First-principles data

DFT (r2SCAN) gives a thin film exposing the (001) face of CoTi (thickness of about 8 Å, with substitution of the outermost Co by Al) a WF of 4.7 eV.
rev-vdW-DF2 gives the (10-10) surface of MgHfAs2 (R-3m) (6.6 Å film) a WF of 4.9 eV.
SOGGA gives the (110) surface of YAlSi (I41md) (7.2 Å film) a WF of 3.9 eV.
hybrid DFT (HSE06) predicts that the (11-20) surface of Ag6InAl (R-3) (7.6 Å film) has a WF of 4.2 eV.